Computed values

Compound; Space group; System; Method; Result
wurtzite AlN; P63mc; Zr on Al's site next to a vacancy of N, charge 0, spin 1, about Cs symmetry; PBEsol on HSE06 geometries; "sum of Al atomic spin populations 0.77 electrons; sum of N atomic spin populations 0.50 electrons; sum of Zr atomic spin populations 0.73 electrons"
alpha-aluminum(III) oxide; -; defect pair of N incorporated on the O sublattice and Zr incorporated on the Al sublattice, q = +1, S = 1/2, approximately C1 symmetry; r²SCAN on HSE06 geometries; "sum of Al atomic spin populations 0.00 electrons; sum of N atomic spin populations 0.80 electrons; sum of O atomic spin populations 0.18 electrons; sum of Zr atomic spin populations 0.01 electrons"